First-principles data

Compound  Symmetry  System  Functional  Result
CoTi  Pm-3m  on the lattice of CoFe  PBEsol  average nearest-neighbor distance ⟨dNN⟩ 2.424 Å; average distance from the Ti site to its 8 nearest neighbors 2.424 Å
Ti2S3O  Amm2, No. 38  +1.6% strain along [010], no Poisson relaxation  PBEsol  average nearest-neighbor distance ⟨dNN⟩ 2.170 Å; smallest first-neighbour distance of oxygen 1.928 Å; first-shell O bond distance (max.) 2.038 Å